Calculated properties

compound & method & remark & result \\
\hline
gas-phase reaction BH2(NEtMe) → BH + HNEtMe & ωB97M-V//PBE0-D3(BJ) & not checked against measurements & reaction enthalpy at 298 K 507.6 kJ/mol; Gibbs energy of reaction at 298 K and 1 bar 463 kJ/mol; Gibbs energy of reaction at 500 K and 1 bar 432 kJ/mol; Gibbs energy of reaction at 700 K and 1 bar 401 kJ/mol \\
reaction ScBr3(g) + Si2H6(g) → Sc(SiH3)Br2(g) + SiH3Br(g) & PW6B95-D3(BJ)//ωB97X-D3(BJ) & not checked against measurements & reaction enthalpy at 298 K 137.2 kJ/mol \\
gas-phase reaction ZnCl2 + H2O → ZnCl(OH) + HCl & PBE0-D3(BJ) & not checked against measurements & reaction enthalpy at 298 K 89.6 kJ/mol; reaction entropy at 298 K and 1 bar 12 J/(mol K) \\
gas-phase reaction SeH(iPr) → Se + C3H8 & ωB97M(2)//PBE0-D3(BJ) & not checked against measurements & reaction enthalpy at 298 K 163.8 kJ/mol \\